Calculated properties

crystal  space group  functional  remark  formation energy per atom [eV atom⁻¹]
TaPdGe  P4/nmm, No. 129  PBE  -  -0.2
SrPbSn2O6  I-42m  SevenNet-l3i5 (machine-learned potential)  -  -1.8
LiCaTl$_2$  F-43m, No. 216  PBEsol  -  -0.3
Cr$_2$Sb$_2$Al$_2$O$_9$  Pbam, No. 55  PBE+U  -  -2.5
GaSi$_{11}$  Cm, No. 8  LDA  -  0.2
Si$_2$GeC  P-4m2, No. 115  PBEsol  -  0.3
Y$_2$Sc$_2$BN$_5$  I4/mmm, No. 139  PBEsol  doubtful: it includes the strain energy of another functional's geometry  -1.3
HfWN2  P-3m1  AM05  doubtful: it includes the strain energy of another functional's geometry  -0.9
PbSnOF$_2$  Pmmn, No. 59  PBEsol  -  -1.9
ScInN2  C2/m  vdW-DF  doubtful: it includes the strain energy of another functional's geometry  -0.9
In$_3$AsSb$_2$  P3m1, No. 156  PET-OMAD-S (machine-learned potential)  -  -0.1
GaAl$_2$Sb$_2$As  Cm, No. 8  SevenNet-l3i5 (machine-learned potential)  -  -0.2
Ba$_2$PbWO$_6$  I4/m, No. 87  LDA  doubtful: it includes the strain energy of another functional's geometry  -2.6
TiHf  P4/mmm, No. 123  PET-OMAD-S (machine-learned potential)  -  0.1
Sn$_3$SSe$_4$Te  P3m1, No. 156  PBE+D3(BJ)  -  -0.3
TaCoTi  P3m1, No. 156  RPBE  doubtful: it includes the strain energy of another functional's geometry  0.1
Li2CuAs  Fm-3m  SevenNet-0 (machine-learned potential)  -  -0.3
HfGeO$_4$  P-4m2, No. 115  revPBE  -  -2.1
Sr2TiPbO6  I4/m  WC  doubtful: it includes the strain energy of another functional's geometry  -2.5
Hg4ICl7  Pm  PET-OMat-S (machine-learned potential)  doubtful: it relaxed to a cell whose proportions differ from the given one's by over 8%  -0.7
Sc$_2$GaAlO$_6$  R3, No. 146  rSCAN  doubtful: it includes the strain energy of another functional's geometry  -3.2
HfMoN$_2$  P-3m1, No. 164  PET-OMat-S (machine-learned potential)  -  -0.9
PbTaCSn  P3m1, No. 156  PBEsol  -  0.7
Pt$_8$Ge$_3$Si$_5$  Pm, No. 6  LDA  -  -0.6